Computed values

MnCa3O4 (Pmmm, orthorhombic) | r²SCAN+U | number of 3d electrons per manganese atom in filled states 5.2 | mean energy of the filled manganese 3d states measured from the valence band edge -2.65 eV | number of 2p electrons per oxygen atom in filled states 5.4 | mean energy of the filled oxygen 2p states measured from the valence band edge -2.32 eV
AuInSe2 (P-421m) | r²SCAN+rVV10 | number of 5d electrons per gold atom in filled states 9.6 | mean energy of the filled gold 5d states measured from the valence band edge -2.69 eV | number of 5s electrons per indium atom in filled states 1.1 | mean energy of the filled indium 5s states measured from the valence band edge -5.52 eV | number of 5p electrons per indium atom in filled states 1.6 | number of 4p electrons per selenium atom in filled states 4.5
Ir2Y3Ge4 (C2/m, monoclinic) | r2SCAN meta-GGA | number of 4d electrons per yttrium atom in filled states 2.1 | centre of gravity of the occupied Y 4d states with respect to the Fermi energy -2.85 eV | number of 5d electrons per iridium atom in filled states 8.1 | centre of gravity of the occupied Ir 5d states with respect to the Fermi energy -2.77 eV | number of 4s electrons per germanium atom in filled states 1.4 | centre of gravity of the occupied Ge 4s states with respect to the Fermi energy -9.12 eV
LaCm3(PO4)4 (Cm, monoclinic) | r2SCAN meta-GGA | Cm 5f orbital occupancy per atom 7.1 | center of gravity of occupied Cm 5f states relative to the valence band edge Ev -0.48 eV | number of 3p electrons per phosphorus atom in filled states 1.0 | mean energy of the filled phosphorus 3p states measured from the valence band edge -5.41 eV | number of 2p electrons per oxygen atom in filled states 4.9 | mean energy of the filled oxygen 2p states measured from the valence band edge -3.00 eV
Li2Rb2SiO4 (P-1, triclinic) | r2SCAN meta-GGA | number of 4p electrons per rubidium atom in filled states 5.9 | mean energy of the filled rubidium 4p states measured from the valence band edge -9.77 eV | number of 3p electrons per silicon atom in filled states 0.9 | mean energy of the filled silicon 3p states measured from the valence band edge -3.32 eV | number of 2p electrons per oxygen atom in filled states 5.3 | mean energy of the filled oxygen 2p states measured from the valence band edge -1.78 eV
VZrAs (Pnma, orthorhombic) | r2SCAN meta-GGA | number of 4d electrons per zirconium atom in filled states 3.3 | centre of gravity of the occupied Zr 4d states with respect to the Fermi energy -2.57 eV | number of 3d electrons per vanadium atom in filled states 4.0 | centre of gravity of the occupied V 3d states with respect to the Fermi energy -1.84 eV | number of 4s electrons per arsenic atom in filled states 1.5 | centre of gravity of the occupied As 4s states with respect to the Fermi energy -12.40 eV
K2SnB2O6 (R-3m, rhombohedral) | r2SCAN meta-GGA | number of 3p electrons per potassium atom in filled states 6.0 | mean energy of the filled potassium 3p states measured from the valence band edge -11.89 eV | number of 5s electrons per tin atom in filled states 0.6 | mean energy of the filled tin 5s states measured from the valence band edge -8.28 eV | number of 5p electrons per tin atom in filled states 1.0 | mean energy of the filled tin 5p states measured from the valence band edge -5.52 eV
NaBiWO4(SeO4) (I-4) | r2SCAN meta-GGA | number of 4p electrons per selenium atom in filled states 1.4 | mean energy of the filled selenium 4p states measured from the valence band edge -5.73 eV | number of 2p electrons per oxygen atom in filled states 4.9 | mean energy of the filled oxygen 2p states measured from the valence band edge -2.31 eV
columbite Nb2NiO6 | r²SCAN+U | number of 3d electrons per nickel atom in filled states 8.2 | mean energy of the filled nickel 3d states measured from the valence band edge -2.31 eV | number of 4d electrons per niobium atom in filled states 2.5 | mean energy of the filled niobium 4d states measured from the valence band edge -3.89 eV | number of 2p electrons per oxygen atom in filled states 4.9 | mean energy of the filled oxygen 2p states measured from the valence band edge -2.72 eV
TcLaO4Cl (C2/m, monoclinic) | r2SCAN meta-GGA | number of 2p electrons per oxygen atom in filled states 4.7 | mean energy of the filled oxygen 2p states measured from the valence band edge -4.44 eV | number of 3p electrons per chlorine atom in filled states 5.4 | mean energy of the filled chlorine 3p states measured from the valence band edge -2.47 eV
K2TlScF6 (R-3) | r2SCAN meta-GGA | number of 3d electrons per scandium atom in filled states 1.0 | mean energy of the filled scandium 3d states measured from the valence band edge -3.03 eV | number of 2p electrons per fluorine atom in filled states 5.7 | mean energy of the filled fluorine 2p states measured from the valence band edge -2.39 eV
Sc6AuP2Se3 (C2/m) | r2SCAN meta-GGA | number of 4p electrons per selenium atom in filled states 4.8 | centre of gravity of the occupied Se 4p states with respect to the Fermi energy -4.65 eV
PtIrRuV (Pmmm, orthorhombic) | r2SCAN meta-GGA | number of 3d electrons per vanadium atom in filled states 3.8 | centre of gravity of the occupied V 3d states with respect to the Fermi energy -2.59 eV | number of 4d electrons per ruthenium atom in filled states 7.3 | centre of gravity of the occupied Ru 4d states with respect to the Fermi energy -2.97 eV | number of 5d electrons per iridium atom in filled states 7.9 | centre of gravity of the occupied Ir 5d states with respect to the Fermi energy -3.66 eV
beta-UO2(SO4) (P21/c) | r2SCAN meta-GGA | number of 2p electrons per oxygen atom in filled states 4.6 | mean energy of the filled oxygen 2p states measured from the valence band edge -2.67 eV
Mn2O3F (C2, monoclinic) | r²SCAN+U | number of 3d electrons per manganese atom in filled states 4.8 | centre of gravity of the occupied Mn 3d states with respect to the Fermi energy -4.50 eV | number of 2p electrons per oxygen atom in filled states 5.0 | centre of gravity of the occupied O 2p states with respect to the Fermi energy -3.74 eV | number of 2p electrons per fluorine atom in filled states 5.6 | centre of gravity of the occupied F 2p states with respect to the Fermi energy -5.59 eV
Ga4AuPd3La2 (P-4m2, tetragonal) | r2SCAN meta-GGA | number of 5d electrons per gold atom in filled states 9.5 | centre of gravity of the occupied Au 5d states with respect to the Fermi energy -5.14 eV | number of 4s electrons per gallium atom in filled states 1.2 | centre of gravity of the occupied Ga 4s states with respect to the Fermi energy -6.51 eV | number of 4p electrons per gallium atom in filled states 2.1 | centre of gravity of the occupied Ga 4p states with respect to the Fermi energy -2.68 eV